Simulation summary

| compound | symmetry | system | functional | defect formation energy [eV] |
|---|---|---|---|---|
| Ca2GaPt4Zn3 | P-4m2 | neutral Pt vacancy defect (site 2 of 3), 30-atom simulation cell, with respect to the elemental phases | DFT (r2SCAN) | 1.67 |